Calculated properties

Within HSE06, Si₅C (I4̄m2) (+2.25% biaxial strain in the (001) plane) (remark: doubtful) is found to have a calculated min. direct gap of 0.258 eV. SnGeS2 (Pm) was studied in LDA (remark: doubtful: the gap is so narrow that the bands may be crossed or inverted), where its calculated min. direct gap equals 0.584 eV. InAsO₄ (Cmcm) (on the lattice of InVO4) was studied in PBE0, where its calculated min. direct gap equals 4.161 eV. LT-TiPtGe (at 3 GPa) was studied in evGW0@r2SCAN, where its calculated min. direct gap equals 2.368 eV.